Computed values

Compound & Symmetry & Case & Theory & Remark & Result \\
\hline
the reaction Ru(cymene)(tmm)* → Ru(tmm)* + cymene* on Ru(0001) precovered with 10.1 H per nm² & - & 1.59 nm² cell, cymene: p-cymene, tmm: trimethylenemethane & r2SCAN+rVV10//rev-vdW-DF2 & the same calculation in rev-vdW-DF2 missed its lab check on clean surfaces' barriers; the search may have missed a lower arrangement of the layer; DFT didn't follow the whole path; the clean surface's value is doubtful & change in apparent activation energy relative to the clean surface, both measured from the gas phase 0.63 eV \\
reaction TaCp(CO)2* → Ta(CO)2* + (Cp)* on N-terminated ε-TaN(10-11) & - & - & harmonic transition-state theory on optB88-vdW//rev-vdW-DF2 & the same calculation in rev-vdW-DF2 missed its lab check on barriers; a much lower path may exist & log10 of the reverse rate coefficient in s⁻¹ per surface site at 300 °C, for unit coverages of the reacting species 5.3 \\
the aqueous cleavage of the Ge-O bond of Ge(GeH3)3-OH (a cluster model of germanium) by HF2⁻ & - & 3 further explicit waters, etchant at 1 mol/L, associative path & LC-ωPBE-D3(BJ)/SMD//B3LYP-D4 & this method missed its lab check; no saddle was found, so a constrained structure stands in for it; in ωB97M-V/SMD it lies below a neighboring minimum, so is no barrier from that side & free energy of the Ge–F bond-forming transition state TS1 relative to the isolated reactants at 25 °C 40.8 kJ/mol \\
Al$_{2}$O$_{3}$ (amorphous, 7.2 surface F per nm²) & - & surface Al atom (bonded to 4 O and F, and to O of the adsorbate; 1.8 Å below the adsorbate-free surface's top heavy atom) beside intact adsorbed RuO4, adsorption density 0.90 nm⁻² & r2SCAN on r2SCAN+rVV10 geometries & one small patch, and a learned potential made the glass; the surface is metastable, as it has a lower form & net Bader charge of the aluminum atom in the ground state 2.53 e; Bader charge of Al with the core hole (hole charge included) 2.99 e \\
CO adsorption on AlN(10-10) bearing Al–NH$_{2}$ and N–H terminations, one per top atom & - & non-dissociative adsorption, θ = 1.08 nm⁻² & r2SCAN+rVV10 & - & nearest nonbonded approach of adsorbate C to surface H 2.61 angstrom; largest C-O bond length change upon adsorption 0.002 angstrom \\
asymmetric 61.9° (1 -5 5)/(-7 -1 1) Σ17 CSL boundary in CoSi$_{2}$ (CaF2 structure) decorated with O interstitials & - & site 41 of 77, sorted from most to least stable with an ML potential, 0.99 solute atoms nm⁻² & RPBE & not checked against measurements; may depend on the cell's size & segregation energy relative to the most stable site in bulk CoSi$_{2}$ (negative if bound) 0.24 eV \\
Si0.5Ge0.5(100)-(2×1), with one H on each dimer atom & - & etch step (*Ge)(*Si)(*SiH)Ge(OH) + H2O(g) → (*Ge)(*Si)Ge(OH)2 + *SiH2 (H2O breaking the Ge-Si dimer bond), at the Ge that starts bonded to O at 1.81, Si at 2.40, Si at 2.48 and Ge at 2.45 Å, whose 2.48 Å bond breaks, 1.22 nm² cell & r2SCAN+rVV10 & one random arrangement of the alloy & vibrational zero-point correction to ΔE‡ with respect to the pre-reaction adsorption complex -0.03 eV; zero-point energy correction to the TS energy with respect to the isolated reactants 0.05 eV; zero-point energy correction to the adsorption energy prior to reaction 0.08 eV; ZPE correction to the reaction energy (separated reactants → product) 0.00 eV \\
bare IrO2(110) & - & etch step *Ir + *OH + HF(g) → *Ir-F + H2O(g) (HF turning OH into H2O; once the site has reacted with 1 HF), 1.20 nm² cell & r2SCAN+rVV10 & not checked against measurements; a better way to the gas may need less; a structure isn't fully relaxed; other bonds change too; the saddle covers only part of the step & overall barrier including desorption (largest rise from any state to a later one) 2.71 eV \\
wurtzite GaN & #186 & beryllium on the gallium site neighboring a nitrogen vacancy ($\mathrm{Be_{Ga}}$–$\mathrm{V_{N}}$), charge +1, spin 1/2, about C3v symmetry, nucleus: N with 4 Ga at 1.91 to 1.97 Å, 1.91 Å from the atom with the most spin, mean of 3 alike & r2SCAN on HSE06 geometries & this charge is never the stable one; in a test radical the isotropic part was over 25% off the all-electron value & ¹⁴N Fermi contact hyperfine constant 8.37 MHz; axial part b of the ¹⁴N hyperfine interaction (A∥ = a$_{iso}$ + 2b) 2.14 MHz \\
the reaction C2H4* → CH2CH* + H* on Hf/N-terminated HfN(100) & - & - & rev-vdW-DF2 & not checked against measurements & ΔE of reaction with adsorbates at infinite separation 0.26 eV \\
monoclinic HfO$_{2}$ & #14 & yttrium on the hafnium site neighboring an oxygen vacancy ($\mathrm{Y_{Hf}}$–$\mathrm{V_{O}}$), charge state -1, at the O site coordinated by 3 Hf at 2.04–2.14 Å & r2SCAN meta-GGA & such values missed their lab check, which had only other elements; the frozen core may make Hf's shifts 10 to 20% too large & defect-induced change in the 4f binding energy of one hafnium atom 2.6 Å from the center of the defect (initial-state model, relative to the perfect crystal) -0.62 eV; defect-induced change in the 4f binding energy of one hafnium atom 2.8 Å from the center of the defect (initial-state model, relative to the perfect crystal) -0.34 eV; defect-induced change in the 4f binding energy of one hafnium atom 3.8 Å from the center of the defect (initial-state model, relative to the perfect crystal) -0.21 eV \\
hydroxylated (101) surface of α-cristobalite SiO$_{2}$, 4.9 OH nm⁻², all single silanols & - & reaction O-Sb(NMe2)2* + H2O + H2O → O-Sb(NMe2)(OH)* + HNMe2 + H2O (co-reactant's ligand exchange; following O-H* + Sb(NMe2)3 → O-Sb(NMe2)2* + HNMe2; the grafted Sb is bonded to one O of the surface), 1.63 nm² simulation cell & r2SCAN+rVV10 & - & length of the newly formed Sb-O bond in the product 1.96 angstrom \\
amorphous oxide with a metal composition of In:Ga:Zn = 1:3:2 & - & O atom (bonded to 1 In, 1 Ga and 2 Zn; 2.91 Å from the defect) at an O vacancy (charge +2; the missing O was bonded to 1 In, 2 Ga and 1 Zn; nearest metals In at 2.1 Å, Zn at 2.3 Å, Ga at 2.4 Å, Ga at 2.4 Å and In at 2.8 Å) & LAK on r2SCAN geometries & such values missed their lab check; a learned potential made the glass & ¹⁷O quadrupole coupling C_Q (eQV_zz/h) 2.21 MHz \\
A-type La$_{2}$O$_{3}$ & - & silicon on the lanthanum site neighboring zirconium on the lanthanum site ($\mathrm{Si_{La}}$–$\mathrm{Zr_{La}}$), charge +1, spin 1/2, about Cs symmetry, nucleus: La with 7 O at 2.37 to 2.65 Å, 3.6 Å from the atom with the most spin, mean of 2 alike & PBEsol on HSE06 geometries & this charge is never the stable one & local spin population from Voronoi analysis 0.049 electrons \\
CdTe & #216 & under negative hydrostatic pressure & GGA-PBEsol & - & σ$_{hyd}$ (tensile, mean linear strain 0.8%) 0.94 GPa; σ$_{hyd}$ (tensile, mean linear strain 2%) 2.13 GPa; σ$_{hyd}$ (tensile, mean linear strain 4%) 3.67 GPa; σ$_{hyd}$ (tensile, mean linear strain 6%) 4.75 GPa; σ$_{hyd}$ (tensile, mean linear strain 8%) 5.47 GPa; σ$_{hyd}$ (tensile, mean linear strain 10%) 5.93 GPa \\
gallium zinc oxide (amorphous, 5 Ga per 1 Zn) & - & Ga atom (bonded to 4 O; 3.82 Å from the defect) at interstitial H (charge +1; as a hydroxyl; nearest metals Ga at 2.4 Å, Zn at 2.5 Å, Ga at 3.0 Å, Ga at 3.1 Å and Ga at 3.2 Å) & LAK on r2SCAN geometries & such values missed their lab check; a learned potential made the glass; the sign means little, as η is near 1 & ⁷¹Ga quadrupole coupling constant (C_Q) 16.8 MHz \\
hydroxylated β-Ga2O3(010), with 5.8 terminal OH and 5.8 bridging OH per nm² & - & C atom (in C8H26HfN4; bonded to 3 H and N; one of 8 alike) of reacted Hf(NMe2)4 (turned into C8H26HfN4 (with H2 from the slab, on O)), coverage 0.73 per nm² & PBEsol ΔSCF on r2SCAN+rVV10 geometries & its lab check passed, but had no case like this; other products may be lower & C 1s binding energy (referenced to the vacuum level of the adsorbate-free surface, calibrated to one measured line) 290.76 eV \\
overall reaction WF$_{6}$(g) + 6 Zn(C$_{2}$H$_{5}$)$_{2}$(g) → W(s) + 6 Zn(C$_{2}$H$_{5}$)F(g) + 6 C$_{2}$H$_{4}$(g) + 3 H$_{2}$(g) & - & - & optB88-vdW//rev-vdW-DF2 & this method missed its lab check, putting depositions too far uphill & ΔE$_{rxn}$ (electronic) 5.02 eV; ΔG$_{rxn}$ (200 °C, each gas at 1 bar) -1.21 eV; ΔG$_{rxn}$ (300 °C, each gas at 1 bar) -2.32 eV; ΔG$_{rxn}$ (400 °C, each gas at 1 bar) -3.42 eV \\
beta-Si$_{3}$N$_{4}$ (0001) (clean surface) & - & C atom (bonded to H, N and 2 C; one of 2 alike) of intact adsorbed SiH3(NiPr2), adsorption density 0.67 nm⁻² & r2SCAN+rVV10 & the surface is metastable, as it has a lower form; at best metastable, as a reacted form is lower & length of the C–H bond 1.09 angstrom; length of the C–N bond 1.48 angstrom; d_C-C 1.53 angstrom; z − z(top heavy atom of the adsorbate-free surface) 2.7 angstrom \\
NbAs & I41md & free-standing 1.13 nm thick (112) film, 10 atomic layers, unlike faces with the top one Nb-terminated, with 3.2 N atoms/nm² adsorbed in an ordered layer on the top face & r2SCAN meta-GGA & magnetic here, unlike the bulk, perhaps spuriously & relaxed d_1,2 (top layer = 1) 0.354 angstrom; relaxed d_2,3 (top layer = 1) 1.942 angstrom; relaxed d_3,4 (top layer = 1) 0.386 angstrom \\
acid hydrolysis of the Si–O bond in the low-k organosilicate cluster model Si(CH$_{3}$)$_{3}$-OH by aqueous H$_{3}$O⁺ & - & direct reaction in 1 M etchant without forming an adduct, 3 extra explicit solvent waters & r2SCAN-D4/SMD//B3LYP-D4 & this method missed its lab check; a structure keeps a stray imaginary mode; probably too high, as the hydronium must stay beside the bond & G$_{rel}$ of the product complex (25 °C, reference: infinitely separated reactants) 22.6 kJ/mol \\
amorphous In-Ga oxide (In:Ga = 1:2) & - & In atom (bonded to 5 O; to 6 O without the defect; 3.34 Å from the defect) at interstitial H (charge -1; as H on metal; nearest metals Ga at 1.8 Å, In at 2.1 Å, In at 2.4 Å, In at 3.3 Å and Ga at 3.5 Å) & HSE06 on r2SCAN geometries & such values missed their lab check, which had only other elements; a learned potential made the glass; usually not the lowest form at this charge; includes a lasting rearrangement of the glass & C_Q(¹¹⁵In) 411 MHz \\
interstitial H in amorphous In-La oxide (In:La = 5:1) & - & Fermi level at the conduction band minimum, against ½H2 & r2SCAN meta-GGA & a learned potential made the glass; not checked against measurements & σ of the defect formation energy E^f over all sampled sites for q = +1 0.27 eV; standard deviation of E$_{form}$ across sites for q = -1 (only the hydride included at q = -1) 0.37 eV \\
sphalerite ZnTe & - & cobalt on the zinc site ($\mathrm{Co_{Zn}}$), total spin moment of 3 μB in the 0 charge state and 2 μB in the -1 charge state & HISS & such barriers missed their lab check, and real ones can be far lower & Marcus barrier height for electron trapping at the defect with charge 0 0.85 eV \\
[Rh(NH$_{3}$)$_{6}$]3+ in water & - & oct., spin mult. 1 & B3LYP-D4/C-PCM with no outer waters & - & N-H bond distance (most positive H) 1.025 angstrom; ZPE correction 628.4 kJ/mol; ν$_{sym}$(Rh–ligand) in the harmonic approximation 492 1/cm; coordination number of Rh 6 \\
gas-phase ligand exchange GaF3 + Si(CH3)3(N(CH3)2) → Ga(N(CH3)2)F2 + SiF(CH3)3 & - & - & PW6B95-D3(BJ)//ωB97X-D3(BJ) & not checked against measurements & enthalpy barrier at 298 K with respect to the free reactants on the singlet potential energy surface -74.1 kJ/mol \\
clean 2×1-reconstructed Si(001) & - & reaction Al(CH3)3(g) → Al(CH3)2* + CH3* (dissociative adsorption; the two halves go to neighbouring atoms of two dimers in one row) at whichever two nearby dimer atoms give the lowest path (bare Si and bare Si), computational cell spanning 2.36 nm^2 & HSE06-D3(BJ)//r2SCAN+rVV10 & not checked against measurements; a state with two lone dangling bonds may have a lower, spin-polarized form & product energy relative to the isolated reactants -2.64 eV \\
amorphous InGaZnO$_{4}$ with a low mass density of 4.75 g cm⁻³ & - & O atom (bonded to 3 In; 2.54 Å from the defect) at an O vacancy (charge 0; the missing O was bonded to 2 In and 1 Ga; nearest metals Ga at 1.4 Å, In at 2.0 Å, In at 2.0 Å, Ga at 3.1 Å and Zn at 3.1 Å) & r2SCAN meta-GGA & such values missed their lab check; a learned potential made the glass & ¹⁷O quadrupole coupling C_Q (eQV_zz/h) 5.25 MHz; η (EFG) 0.45 \\
reaction Cu(cod)* → Cu(cyclo[CH2CH2CHCHCH2CHCHCH])* + H* on Al/Cu-terminated η2-CuAl(001) (axes b < c < a) & - & cod: 1,5-cyclooctadiene & RPBE//rev-vdW-DF2 & the barrier may be too low, as DFT didn't follow the whole path & activation energy from the adsorbed reactant 1.06 eV \\
fluorite CeO$_{2}$ & - & beryllium on the cerium site ($\mathrm{Be_{Ce}}$) & r2SCAN meta-GGA & - & minimum Be–O interatomic distance in charge state -2 1.58 angstrom; beryllium displacement from the lattice site in the -2 charge state 1.19 angstrom \\
amorphous In-Ga-Zn oxide (In:Ga:Zn = 5:1:3) & - & Zn atom (bonded to 4 O; 2.97 Å from the defect) at an O vacancy holding one H (charge -1; as H on metal; the missing O was bonded to 2 In and 2 Zn; nearest metals In at 1.7 Å, In at 2.0 Å, Zn at 2.3 Å, Zn at 2.9 Å and Ga at 3.6 Å) & r2SCAN meta-GGA & not checked against measurements; a learned potential made the glass; it may ionize in a larger cell; metals trap two of the electrons, and in HSE06 such forms are almost never as stable as charge +1; without the cell's charged background, about 0.2 eV higher per unit of positive charge; with the core hole its sign may differ & initial-state Zn 1s core-level binding energy shift relative to the Zn average in the defect-free film 0.00 eV; ΔE$_{B}$(Zn 1s, initial state) with respect to the same site in the defect-free cell -0.18 eV \\
vacancy-compensated Ca-doped zinc-blende AlN (6.25% of cation sites substituted, 2.08% of N sites vacant) & - & stress-free, Al$_{45}$Ca$_{3}$N$_{47}$ SQS supercell, one configuration & DFT-LDA & not checked against measurements & energy above the wurtzite phase 55.5 meV per formula unit \\